Simulation summary

We ran hybrid DFT (HSE06) on H_i in a-In-Sn-O (In:Sn = 9:1) (mean over sites) (remark: a learned potential made the glass; not checked against measurements; in r2SCAN it would probably ionise first at some sites; a larger cell would probably lower r2SCAN's barrier at some sites) and found that its lowest E<sub>m</sub> for one H jump from metal to metal, charge -1 is 0.75 eV.
When antimony-site nickel in rhombohedral antimony(III) telluride (R-3m) is calculated with hybrid DFT (HSE06) (remark: a further charge may be stable; this method missed its lab check), the most positive stable charge state is 0.00 e.
When OCHCC(O)O/Ir(100) is calculated with rev-vdW-DF2, the q<sub>Bader</sub>(ads) is -1.14 e, the ΔΦ<sub>ads</sub> at an area of 1.19 nm² per adsorbate is 0.19 eV and the highest harmonic wavenumber of the adsorbate is 3045 1/cm.
When polar orthorhombic Hf<sub>0.5</sub>Zr<sub>0.5</sub>O<sub>2</sub> (space group Pca2_1) with 6.25% of the cations replaced by Y and 3.12% of the anions replaced by H (stress-free, one quasi-random Hf15Zr15Y2O62H2 cell, single domain, axis 1 the long one and 3 along the polarization as counted from fluorite) is calculated with DFT-PBEsol (remark: not checked against measurements), the piezoelectric strain constant d<sub>33</sub> is -2.3 pm/V, the piezoelectric strain constant d<sub>31</sub> is -1.9 pm/V, the piezoelectric strain constant d<sub>32</sub> is -2.5 pm/V, the piezoelectric strain constant d<sub>15</sub> is -2.3 pm/V, the piezoelectric strain constant d<sub>24</sub> is 8.2 pm/V and the thin-film piezoelectric coefficient d33,f along c, substrate-clamped is -3.74 pm/V.
When the reaction AsCl3(g) → AsCl2* + Cl* (dissociative adsorption; the two halves go to the two atoms of one dimer) at whichever two nearby dimer atoms give the lowest path (bare Ge and bare Ge) on clean Ge(001)-(2×1) (2.56 nm² cell) is calculated with r²SCAN+rVV10, the zero-point energy correction to the activation energy from the adsorbed state is 0.00 eV, the zero-point vibrational energy (ZPVE) correction to the TS energy, relative to the separated reactants is 0.01 eV, the ZPE correction to the adsorption energy of the unreacted adsorbed state is 0.02 eV and the ΔZPE of reaction (separated reactants → product) is 0.03 eV.
We ran DFT (r2SCAN) on the N_Si–H complex near the Si(001)/Si<sub>4</sub>O<sub>5</sub>N<sub>2</sub> interface (3.9 Å into the Si from interface 1) (remark: one site in one model; shallow levels aren't counted) and found that its q for all E<sub>F</sub> within the Si band gap is 0.00 e.
We ran DFT (r2SCAN) on Sn at the Σ9 (221)[1-10] symmetric tilt grain boundary in fcc Rh (substituting for Rh, 4.62 solute atoms per nm²) and found that its minimum Sn-Sn distance is 2.69 Å, its d<sub>min</sub>(Sn-Rh) is 2.69 Å, its net Bader charge of the Sn solute atom is 0.72 e and its solute-induced expansion normal to the boundary (relative to the clean boundary) is 0.16 Å.
We ran LC-ωPBE-D3(BJ)/SMD//B3LYP-D4 with no outer waters and a literature proton hydration energy on the dissociation of aqueous [Co(C<sub>4</sub>H<sub>5</sub>O<sub>6</sub>)(H<sub>2</sub>O)<sub>4</sub>]²⁺ into [Co(C<sub>4</sub>H<sub>4</sub>O<sub>6</sub>)(H<sub>2</sub>O)<sub>4</sub>]⁺ and H⁺ (ligand, in any protonation state: L-tartrate) (remark: the same calculation in ωB97M-V/SMD missed its lab check; the method's mean absolute error on like measurements is 4.1 log units) and found that its ionisation constant pKa at 25 °C is -6.5.
When a C atom (in C6H16NSi; bonded to H, N and 2 C; one of 2 alike) of reacted SiH3(NiPr2) (split into C6H16FNSi (with F from the slab, with no bond to the surface) and H (on Si)) on fluorine-passivated Si(100)-2×1 surface with a single F on every dimer atom (coverage 0.85 per nm²) is calculated with r²SCAN ΔSCF on r²SCAN+rVV10 geometries (remark: not checked against measurements; other products may be lower), the core-level C 1s binding-energy shift (relative to C bonded to H, N and 2 C in gaseous SiH3(NiPr2)) is -0.05 eV, the initial-state part of the C 1s shift (relative to C bonded to H, N and 2 C in gaseous SiH3(NiPr2)) is 0.96 eV and the final-state (screening) part of the C 1s shift (relative to C bonded to H, N and 2 C in gaseous SiH3(NiPr2)) is -1.01 eV.
We ran r²SCAN+rVV10 with HSE06 band edges on a palladium interstitial in 2H-molybdenum disulphide (in the growth that favours it most, with chemical potentials relative to the elements of -0.01 eV for Pd) (remark: a lower state may be missing; not checked against measurements) and found that its defect formation energy at the valence band maximum (q = -2) is 4.83 eV.
When MoHCp2Cl adsorbed on Mo(110) is calculated with rev-vdW-DF2 (remark: an adsorbate's ring lies on the surface, and has nearly left its metal; some starts fell apart, so it may be short-lived), the d_Mo–Cl of the adsorbed species is 2.46 Å and the d_Mo–H of the adsorbed species is 1.86 Å.
When gaseous ZrCl3(StBu) (name: (tert-butanethiolato)trichlorozirconium) is calculated with binary-encounter-Bethe (BEB) theory on G0W0 levels//ωB97X-D3(BJ) (remark: not checked against measurements), the maximum total electron-impact ionization cross section is 29.8 Å² and the incident electron energy at maximum ionization cross section is 69 eV.
We ran rev-vdW-DF2 on CH3CN adsorbed on Si-terminated CoSi2(111) precovered with 16.1 Si per nm² (1.12 nm² cell) and found that its d<sub>min</sub>(C–Si), adsorbate C to surface Si is 2.04 Å, its d<sub>min</sub>(N–Si), adsorbate N to surface Si is 1.78 Å, its d_C–H of the adsorbed species is 1.10 Å, its length of the C–C bond in the adsorbed state is 1.50 Å and its d_C–N of the adsorbed species is 1.27 Å.
When Be on Si's site next to F on C's site in 4H-SiC (P63mc) (4H polytype, charge +1, on the C site with 4 Si at 1.89 Å and the Si site with 4 C at 1.89 to 1.90 Å, atom: Be with 3 C at 1.79 to 1.80 Å, part of the defect) is calculated with r²SCAN ΔSCF (remark: such values missed their lab check, which had only other elements), the Be 1s BE shift referenced to the beryllium-on-silicon defect with charge -2 is 1.79 eV.
When a Ga atom (bonded to 4 O; 3.36 Å from the defect) at interstitial H (charge -1; as H on metal; nearest metals Ga at 1.5 Å, Ga at 2.5 Å, Ga at 3.0 Å, Ga at 3.1 Å and Ga at 3.3 Å) in amorphous oxide of In and Ga in the atomic ratio 1:2 is calculated with LAK on r²SCAN geometries (remark: such values missed their lab check; a learned potential made the glass; usually not the lowest form at this charge; the sign means little, as η is near 1), the ⁷¹Ga quadrupolar coupling constant C_Q is -12.0 MHz.
When interstitial O in amorphous In-Ga-Zn oxide (In:Ga:Zn = 1:1:4) (mean over sites) is calculated with DD-PBE0 + transition-state theory with r²SCAN prefactors (remark: a learned potential made the glass; not checked against measurements; it may sooner change its charge at most sites; a lower hop is often missed), the lg of the lowest-barrier O-O bond exchange rate to another O pair in s⁻¹, charge 0, at 100 °C is -6.4, the lg of the lowest-barrier O-O bond exchange rate to another O pair in s⁻¹, charge 0, at 250 °C is -0.8 and the lg of the lowest-barrier O-O bond exchange rate to another O pair in s⁻¹, charge 0, at 400 °C is 2.4.
When zirconium-site lead in monoclinic zirconium dioxide (charge +1, spin 1/2, about C1 symmetry, nucleus: O with 3 Zr at 2.12 to 2.17 Å and 1 O at 2.31 Å, 2.31 Å from the atom with the most spin) is calculated with hybrid DFT (HSE06), the isotropic ¹⁷O HFCC is -55.0 MHz, the axial component of the ¹⁷O hyperfine tensor, (A∥ − A<sub>iso</sub>)/2 is -62.8 MHz, the nuclear quadrupole coupling constant of ¹⁷O is -6.36 MHz, the η<sub>EFG</sub> is 0.22, the spin density integrated over the atom's Voronoi cell is 0.392 electrons and the N<sub>s</sub>↑ − N<sub>s</sub>↓ in the atom's PAW sphere is 0.009 electrons.
We ran DFT-PBEsol on tin-doped HfO<sub>2</sub>, antipolar orthorhombic phase (Pbca), dopant concentration 6.25% of cation sites (clamped to the polar phase's (111) plane at -2% biaxial strain, in its own lowest orientation, one quasi-random Hf30Sn2O64 cell) (remark: not checked against measurements) and found that its relative energy (polar Pca2_1 film = 0) is -24.2 meV per formula unit.
We ran r²SCAN ΔSCF on r²SCAN+rVV10 geometries on an N atom (in C4H12NSi; bonded to 2 C and Si, and to Hf of the surface) of the adsorbed product of the step SiH2(NEt2)2 → SiH2(NEt2)* + NEt2* on bare monoclinic HfO2(-111) (coverage 0.76 per nm²) (remark: its lab check passed, but had no case like this; the product may have lower forms) and found that its E<sub>B</sub>(N 1s) (adsorbate-free surface E<sub>vac</sub> = 0, calibrated to one experimental line) is 404.34 eV.
When the gas-phase reaction MoCl5 + Si(OH)(NH2)3 → Mo(OSi(NH2)3)Cl4 + HCl (second reactant: a molecular model of a silanol on nitride; surface modeled: silicon nitride) is calculated with transition-state theory with Eckart tunneling on PBE0-D3(BJ)//ωB97X-D3(BJ) (remark: not checked against measurements; another of the model's groups binds in the highest saddle, which may lie too low; overstated, as the saddle lies below the reactants), the log10 of the high-pressure-limit rate constant (cm³ molecule⁻¹ s⁻¹) at 100 °C is -12.5 and the log10 of the high-pressure-limit rate constant (cm³ molecule⁻¹ s⁻¹) at 200 °C is -13.5.
We ran rev-vdW-DF2 on the ZrCl<sub>4</sub> adsorption complex on clean Re(0001) (coverage 0.95 per nm², intact) (remark: the same calculation in r2SCAN+rVV10 missed its lab check) and found that its ΔE<sub>ads</sub> (negative means binding) is -2.48 eV.
When interstitial H in amorphous In-Sn-Zn oxide (In:Sn:Zn = 4:1:1) (150-atom sample no. 6) is calculated with DD-PBE0 + transition-state theory with r²SCAN prefactors (remark: a learned potential made the glass; the activation energy is too high, to judge by measurements on In-Ga-Zn oxides), the lg(D / cm² s⁻¹) at 100 °C for q = +1 is -20.0, the lg(D / cm² s⁻¹) at 200 °C for q = +1 is -16.1, the lg(D / cm² s⁻¹) at 300 °C for q = +1 is -13.5 and the lg(D / cm² s⁻¹) at 400 °C for q = +1 is -11.6.
We ran ωB97M-V/SMD//B3LYP-D4 on the aqueous oxidation of the Si-Sb bond of SiH2(OH)-SbH2 (a cluster model of antimony-doped silicon) by H2O2 with HCl (3 further explicit waters, etchant at 1 mol/L, its parts already together, an alternative to the lowest path found, multistep oxidation) (remark: this method missed its lab check; rough, as a constrained structure stands in for a saddle; probably too high, as this functional overestimates saddles with a long O-O bond) and found that its effective activation Gibbs energy at 25 °C (maximum rise above the lowest preceding minimum, reactants included) is 99.6 kJ/mol.
When the reaction between HF and In(OH)2(NHInCl2(H2O))(H2O) in water yielding In(OH)2(NH2)(H2O) and InFCl2(H2O) (1 M in pure H2O, no dissociation, no explicit solvent waters) is calculated with PBE0-D3(BJ)/SMD//B3LYP-D4 (remark: checked against only a few measurements; the continuum hydrates HF too weakly), the change in Gibbs energy on reaction at 25 °C is -17.4 kJ/mol.
We ran DFT-PBEsol on polar orthorhombic (Pca21) ZrO2 with Ce on 12.5% of the cation sites ((001) film at -2% biaxial strain, one quasi-random Zr28Ce4O64 cell, uniform polarization reversal with oxygen crossing the cation planes, through Pbcm) (remark: the same calculation in r2SCAN+rVV10 missed its lab check; real films switch at far lower fields) and found that its intrinsic coercive field for forward switching, from the steepest slope of the energy path is 14.7 MV/cm and its intrinsic coercive field from the maximum slope of the switching path, backward is 13.9 MV/cm.
When Zr on Al's site next to a vacancy of N in wurtzite AlN (P63mc) (charge 0, spin 1, about Cs symmetry, nucleus: Al with 4 N at 1.87 to 1.90 Å, 5.31 Å from the atom with the most spin, mean of 2 alike) is calculated with hybrid DFT (HSE06) (remark: rough, as it's sensitive to the k-mesh; the isotropic part lacks core polarization), the ²⁷Al Fermi contact coupling A<sub>iso</sub> is 5.97 MHz and the axial part b of the aluminum-27 hyperfine interaction (A∥ = A<sub>iso</sub> + 2b) is 0.87 MHz.
When a surface Ti atom (bonded to 8 Si, and to 2 C of the adsorbate; level with the adsorbate-free surface's top heavy atom) beside intact adsorbed C2H2 on bare C54-TiSi2(001) (coverage 0.64 per nm²) is calculated with r²SCAN ΔSCF on r²SCAN+rVV10 geometries (remark: its lab check passed, but had no case like this; the thin slab distorts; the surface is metastable, as it has a lower form), the ΔE<sub>B</sub>(Ti 2p3/2) relative to the substrate line is 0.34 eV, the initial-state Ti 2p3/2 chemical shift referenced to the substrate signal is 0.60 eV and the Ti 2p3/2 XPS shift due to final-state effects, measured from the substrate's own peak is -0.26 eV.
When gaseous TeH(NHtBu) (name: (tert-butylamido)hydridotellurium) is calculated with binary-encounter-Bethe (BEB) theory on Hartree-Fock orbitals with an ωB97M-V threshold (remark: not checked against measurements), the incident electron energy at maximum ionization cross section is 69 eV.
When a Si atom (bonded to N and 3 C) of intact adsorbed SiMe3(NMe2) on clean (0001) surface of hexagonal La<sub>2</sub>O<sub>3</sub> (coverage 0.83 per nm²) is calculated with r²SCAN ΔSCF on r²SCAN+rVV10 geometries (remark: its lab check passed, but had no case like this; a little less sure, as it converged slowly), the E<sub>B</sub>(Si 2p3/2) (adsorbate-free surface E<sub>vac</sub> = 0, calibrated to one experimental line) is 105.57 eV.
We ran hybrid DFT (HSE06) on lead-site iron in PZO (Pbam) (on the 4g site with 4 O neighbours at a mean 2.50 Å) (remark: less sure for a partly filled d or f shell; the host's gap is unsure; this method missed its lab check) and found that its transition level ε(1+/2+) measured from the VBM is 0.63 eV, its transition level ε(1+/2+) measured down from the CBM is 3.29 eV, its transition level ε(0/1+) measured from the VBM is 1.60 eV, its donor ionization energy (0/1+) is 2.32 eV, its acceptor ionization energy (1-/0) is 3.40 eV and its transition level ε(1-/0) measured down from the CBM is 0.52 eV.
We ran DFT (r2SCAN) on an O atom (bonded to 2 In and 2 Ga at 1.88 to 2.59 Å) in amorphous In-Ga-Zn oxide (In:Ga:Zn = 1:2:1) (defect-free, quenched sample 8) (remark: such values missed their lab check; a learned potential made the glass; the sign means little, as η is near 1) and found that its C_Q(¹⁷O) is 3.33 MHz and its quadrupolar asymmetry is 0.99.
When aluminum-site platinum in indium aluminum nitride (InAl<sub>7</sub>N<sub>8</sub>) (Cm) (an ordered alloy, on the 2a site with 4 N neighbours at a mean 1.91 Å, with the pure elements as reservoirs) is calculated with hybrid DFT (HSE06) (remark: a hybrid suits this metal reservoir poorly; not checked against measurements), the defect formation energy at the valence band maximum (q = -2) is 12.97 eV and the defect formation energy at the valence band maximum (q = -3) is 17.02 eV.